Crystal & Space group & Theory & Result \\
\hline
Cr$_{3}$Co$_{4}$B$_{7}$ & Cmcm & DFT (PBE) & largest spin moment on one atom 1.750 μB \\
ordered Sc$_{0.5}$Al$_{0.5}$N & P4/mmm & DFT (PBEsol) & volume 9.9 Å³/atom \\